crystal	system	theory	remark	result
Mo₃Si(110) slab with one In atom substituted at the Mo site 2.4 Å below its Si-terminated surface	-	RPBE on rescaled rev-vdW-DF2 geometries	the same calculation in rev-vdW-DF2 missed its lab check on pure metals	formation energy of substitutional In at the Mo site relative to InH₃(g) − 3/2 H₂(g) and Mo(s) 1.15 eV; segregation energy relative to the equivalent site 4.1 Å below the surface (negative if this site is favored) -0.07 eV
Ru substituting for one Ti atom at a depth of 1.1 Å in Si/Ti-terminated Ti₅Si₃(0001)	-	rev-vdW-DF2	this method missed its lab check on pure metals	Ru-for-Ti substitution energy vs. solid ruthenium and titanium -0.16 eV; segregation energy relative to the equivalent site 3.8 Å below the surface (negative if this site is favored) -0.06 eV
S_Ir in the outermost atomic layer of Ir(111)	S relaxes off the site	RPBE on rescaled rev-vdW-DF2 geometries	the same calculation in rev-vdW-DF2 missed its lab check on pure metals	reaction energy for substituting S for Ir, consuming H₂S(g) and releasing H₂(g) and Ir(s) 0.11 eV; segregation energy relative to the equivalent site 4.4 Å below the surface (negative if this site is favored) -2.73 eV
Cl_Mo defect 4.6 Å below the Mo(100) surface	-	RPBE on rescaled rev-vdW-DF2 geometries	the same calculation in rev-vdW-DF2 missed its lab check on pure metals	reaction energy for substituting Cl for Mo, consuming HCl(g) and yielding ½ H₂(g) and Mo(s) 4.69 eV
Ni/Si-terminated NiSi(010) with one Ni atom 5.0 Å below the surface replaced by W	axes b < a < c	r2SCAN+rVV10 on rescaled rev-vdW-DF2 geometries	the same calculation in rev-vdW-DF2 missed its lab check on pure metals	incorporation energy of W in place of Ni with respect to crystalline W and ferromagnetic crystalline Ni 2.33 eV
WSi₂(112) (tetragonal, Si termination) with Ag on one top-plane Si site	-	r2SCAN+rVV10 on rescaled rev-vdW-DF2 geometries	the same calculation in rev-vdW-DF2 missed its lab check on pure metals	Ag-for-Si substitution energy vs. solid silver and silicon 0.70 eV; segregation energy relative to the equivalent site 4.4 Å below the surface (negative if this site is favored) -2.47 eV
aluminum incorporated at one Sc lattice site 2.6 Å beneath the ScSi(010) surface (Sc-terminated)	axes c < a < b	RPBE on rescaled rev-vdW-DF2 geometries	the same calculation in rev-vdW-DF2 missed its lab check on pure metals	Al-for-Sc substitution energy vs. solid aluminum and scandium 2.39 eV
Zn_Ru defect 3.0 Å below the Ru(101̄0) surface	-	rev-vdW-DF2	this method missed its lab check on pure metals	Zn-for-Ru substitution energy vs. solid zinc and ruthenium 0.62 eV; segregation energy relative to the equivalent site 4.6 Å below the surface (negative if this site is favored) 0.11 eV